DFT results

With r2SCAN, we obtain for C at the O position paired with W at the Hf position in ordered Hf0.5Zr0.5O2 (Pc) (polar orthorhombic phase, Hf and Zr in alternate (001) planes, charge -2, at a 4-fold site of O, C1 symmetry, atom: the defect's C, with 1 W, 2 Zr, 1 Hf and 4 O as neighbours) a single-atom (Einstein) wavenumber (stiffest axis, with all other atoms held) of 898 cm-1, a single-atom (Einstein) wavenumber (middle axis, with all other atoms held) of 629 cm-1 and a single-atom (Einstein) wavenumber (softest axis, with all other atoms held) of 567 cm-1. With r2SCAN, we obtain for C at the B position paired with C at the N position in c-BN (charge 0, C3v symmetry, atom: the other of the defect's two C, with 1 C and 3 N as neighbours) a single-atom (Einstein) wavenumber (stiffest axis, with all other atoms held) of 1021 cm-1, a single-atom (Einstein) wavenumber (middle axis, with all other atoms held) of 898 cm-1 and a single-atom (Einstein) wavenumber (softest axis, with all other atoms held) of 891 cm-1. With RPBE at r2SCAN's lattice, we obtain for substitutional As paired with substitutional S in c-Si (charge 0, Cs but nearly C3v symmetry, atom: the defect's S, with 3 Si as neighbours) a single-atom (Einstein) wavenumber (stiffest axis, with all other atoms held, 64-site cell, one k-point) of 290 cm-1. Calculations on Zn at the Ga position paired with a H interstitial in CuAu-I ordered In0.5Ga0.5As (In and Ga in alternate (001) planes (the real alloy is mostly random), charge 0, Cs symmetry, atom: the defect's H, with 1 As as neighbours) with r2SCAN yield a single-atom (Einstein) wavenumber (stiffest axis, with all other atoms held) of 2092 cm-1, a single-atom (Einstein) wavenumber (middle axis, with all other atoms held) of 484 cm-1 and a single-atom (Einstein) wavenumber (softest axis, with all other atoms held) of 402 cm-1. With r2SCAN, we obtain for N at the O position paired with Ti at the Zr position in monoclinic ZrO2 (P21/c) (charge +3, at a 3-fold site of O, C1 symmetry, atom: the defect's N, with 2 O, 1 Ti and 2 Zr as neighbours) a single-atom (Einstein) wavenumber (stiffest axis, with all other atoms held) of 755 cm-1, a single-atom (Einstein) wavenumber (middle axis, with all other atoms held) of 669 cm-1 and a single-atom (Einstein) wavenumber (softest axis, with all other atoms held) of 542 cm-1. With r2SCAN, we obtain for P at the Se position in 2H-WSe2 (2H polytype, at the measured lattice, charge -1, C3v symmetry, atom: the defect's P, with 3 W as neighbours) a single-atom (Einstein) wavenumber (stiffest axis, with all other atoms held) of 367 cm-1, a single-atom (Einstein) wavenumber (middle axis, with all other atoms held) of 328 cm-1 and a single-atom (Einstein) wavenumber (softest axis, with all other atoms held) of 324 cm-1. With PBEsol at r2SCAN's lattice, we obtain for F at the C position paired with vanadium at the Si position in 4H-SiC (4H polytype, charge -1, Cs symmetry, atom: the defect's F, with 1 Si and 1 V as neighbours) a single-atom (Einstein) wavenumber (stiffest axis, with all other atoms held) of 694 cm-1. With RPBE at r2SCAN's lattice, we obtain for Si at the Hf position in HfO2 (Pca21) (charge -2, C1 symmetry, atom: the defect's Si, with 3 O as neighbours) a single-atom (Einstein) wavenumber (stiffest axis, with all other atoms held) of 394 cm-1. Calculations on C on P's site next to P on In's site in zinc-blende InP (F-43m) (charge -1, C3v symmetry, atom: the defect's C, with 1 P and 3 In as neighbours) with r2SCAN yield a single-atom (Einstein) wavenumber (stiffest axis, with all other atoms held) of 684 cm-1, a single-atom (Einstein) wavenumber (middle axis, with all other atoms held) of 392 cm-1 and a single-atom (Einstein) wavenumber (softest axis, with all other atoms held) of 392 cm-1. Calculations on F on O's site next to interstitial H in cubic Y2O3 (Ia-3) (charge 0, C1 symmetry, atom: the defect's H, with 4 Y and 6 O as neighbours) with r2SCAN yield a single-atom (Einstein) wavenumber (stiffest axis, with all other atoms held) of 1223 cm-1, a single-atom (Einstein) wavenumber (middle axis, with all other atoms held) of 1104 cm-1 and a single-atom (Einstein) wavenumber (softest axis, with all other atoms held) of 948 cm-1. With PBEsol at r2SCAN's lattice, we obtain for the Al self-interstitial in wurtzite AlN (charge 0, Cs symmetry, atom: the defect's Al, with 3 N and 6 Al as neighbours) a single-atom (Einstein) wavenumber (stiffest axis, with all other atoms held, 72-site cell, one k-point) of 544 cm-1.